DFT results

SiO2 (space group C2) / r2SCAN+D4 / mean electronic relative permittivity 1.976 / long-wavelength refractive index (mean over directions) 1.406; vs observed: SiO2 (amorphous): electronic permittivity 2.13 (293 K, square of refractive index), refractive index 1.46 (infrared)
Si2CGe (space group P3m1) / r2SCAN / formation energy 0.33 eV per atom